1. aqueous cleavage of the Ti-N bond of Ti(NH2)3-NHTi(NH2)3 (a cluster model of a nitrogen-rich nitride of Ti) by HF with H3O⁺, 3 extra explicit H2O, [preassociated etchant] = 1 M, via initial coordination of the entering group to the metal: PBE0-D3(BJ)/SMD//B3LYP-D4 (remark: this method missed its lab check; the change with temperature is unreliable; the metal has fewer neighbors than in many solids, so may react far more easily than its film; the metal may hold too few waters; ωB97M-V's barriers on metals are below measured ones; forms with a further bridge, which can be much lower, were left out) decadic logarithm of the Eyring–Polanyi rate per bond in s⁻¹ at 80 °C with the pre-formed etchant complex at 1 mol dm⁻³ 6.1
2. cleavage of the Si-N bond in SiF3-N(SiH3)2 (a Si3N4 model cluster) by aqueous F⁻, with 4 extra explicit water molecules and 1 M etchant, via an associative route: ωB97M-V/C-PCM//B3LYP-D4 (remark: this method missed its lab check; the change with temperature is unreliable; ωB97M-V's Si-N barriers are far below those from measured etch rates) base-10 logarithm of the per-bond Eyring rate in s⁻¹ at 80 °C and an etchant concentration of 1 mol L⁻¹ 3.8
3. Si-H oxidation in SiH3-H by H2O2 with F⁻ in water, microsolvated by 3 additional waters, 1 M etchant with its components preassociated, oxidation via a stepwise route: LC-ωPBE-D3(BJ)/SMD//B3LYP-D4 (remark: this method missed its lab check; the change with temperature is unreliable) decadic logarithm of the Eyring–Polanyi rate per bond in s⁻¹ at 80 °C with the pre-formed etchant complex at 1 mol dm⁻³ -9.1
4. Si–O bond-breaking reaction between H3PO4 and SiF3-OH with participation of H3O⁺ under aqueous conditions, 3 extra explicit H2O, [preassociated etchant] = 1 M, associative mechanism: LC-ωPBE-D3(BJ)/SMD//B3LYP-D4 (remark: this method missed its lab check; the change with temperature is unreliable) decadic logarithm of the Eyring–Polanyi rate per bond in s⁻¹ at 80 °C with the pre-formed etchant complex at 1 mol dm⁻³ 2.3, decadic logarithm of the Eyring–Polanyi rate per bond in s⁻¹ at 160 °C with the pre-formed etchant complex at 1 mol dm⁻³ 2.3
5. the aqueous cleavage of the Si-O bond of SiF3-OSiH3 (a cluster model of SiO2) by acetic acid, 3 further explicit waters, etchant at 1 mol/L, associative path: r2SCAN-D4/SMD//B3LYP-D4 (remark: this method missed its lab check; the change with temperature is unreliable) base-10 logarithm of the per-bond Eyring rate in s⁻¹ at 80 °C and an etchant concentration of 1 mol L⁻¹ 4.3
6. aqueous cleavage of the Si-O bond of Si(OH)2-O in the ring Si(OH)2O(SiH2O) (a cluster model of strained SiO2) by F⁻ with NH4⁺, 3 extra explicit H2O, [preassociated etchant] = 1 M, associative mechanism: r2SCAN-D4/SMD//B3LYP-D4 (remark: this method missed its lab check; the change with temperature is unreliable) decadic logarithm of the Eyring–Polanyi rate per bond in s⁻¹ at 80 °C with the pre-formed etchant complex at 1 mol dm⁻³ 9.3
7. the aqueous cleavage of the Ge-H bond of Ge(GeH3)3-H (a cluster model of germanium) by OH⁻ with N(CH3)4⁺, 3 further explicit waters, etchant at 1 mol/L, its parts already together, direct path with no adduct: r2SCAN-D4/SMD//B3LYP-D4 (remark: this method missed its lab check; the change with temperature is unreliable; ωB97M-V's barriers for Ge and SiGe are far above those from measured etch rates) decadic logarithm of the Eyring–Polanyi rate per bond in s⁻¹ at 80 °C with the pre-formed etchant complex at 1 mol dm⁻³ -5.5
8. the aqueous cleavage of the Si-O bond of Si(OH)3-OSn(OH)3 (a cluster model of a silicate of Sn) by HF, 3 further explicit waters, etchant at 1 mol/L, associative path: ωB97M-V/C-PCM//B3LYP-D4 (remark: this method missed its lab check; the change with temperature is unreliable; the metal has fewer neighbors than in many solids, so may react far more easily than its film; the metal may hold too few waters; forms with a further bridge, which can be much lower, were left out) base-10 logarithm of the per-bond Eyring rate in s⁻¹ at 80 °C and an etchant concentration of 1 mol L⁻¹ 6.9
9. the aqueous oxidation of the Al-P bond of AlCl2(H2O)-PH2 (a cluster model of AlP) by H2O2, 3 further explicit waters, etchant at 1 mol/L, multistep oxidation: r2SCAN-D4/SMD//B3LYP-D4 (remark: this method missed its lab check; the change with temperature is unreliable; the metal has fewer neighbors than in many solids, so may react far more easily than its film; the metal may hold too few waters; ωB97M-V's barriers on metals are below measured ones) base-10 logarithm of the per-bond Eyring rate in s⁻¹ at 80 °C and an etchant concentration of 1 mol L⁻¹ 7.5
10. Si–C bond cleavage by aqueous HF2⁻ in the low-k organosilicate cluster model Si(OH)3-CH3, with 6 extra explicit water molecules and 1 M etchant, via an associative route: ωB97M-V/C-PCM//B3LYP-D4 (remark: this method missed its lab check; the change with temperature is unreliable) base-10 logarithm of the per-bond Eyring rate in s⁻¹ at 80 °C and an etchant concentration of 1 mol L⁻¹ -11.3
11. the aqueous cleavage of the Ti-N bond of Ti(OH)3-NHTi(OH)3 (a cluster model of the oxidised surface of a nitride of Ti) by HF, 3 further explicit waters, etchant at 1 mol/L, a path on which the metal first binds the new group: r2SCAN-D4/SMD//B3LYP-D4 (remark: this method missed its lab check; the change with temperature is unreliable; rough, as its top isn't a saddle; the metal has fewer neighbors than in many solids, so may react far more easily than its film; the metal may hold too few waters; ωB97M-V's barriers on metals are below measured ones; forms with a further bridge, which can be much lower, were left out) base-10 logarithm of the per-bond Eyring rate in s⁻¹ at 80 °C and an etchant concentration of 1 mol L⁻¹ 9.5
12. the aqueous cleavage of the Ti-N bond of TiF3-NHTi(OH)3 (a cluster model of the oxidised surface of a nitride of Ti) by OH⁻, 3 further explicit waters, etchant at 1 mol/L, hydrolysis: LC-ωPBE-D3(BJ)/SMD//B3LYP-D4 (remark: this method missed its lab check; the change with temperature is unreliable; rough, as its top isn't a saddle; the metal has fewer neighbors than in many solids, so may react far more easily than its film; the metal may hold too few waters; ωB97M-V's barriers on metals are below measured ones; forms with a further bridge, which can be much lower, were left out) base-10 logarithm of the per-bond Eyring rate in s⁻¹ at 80 °C and an etchant concentration of 1 mol L⁻¹ 9.0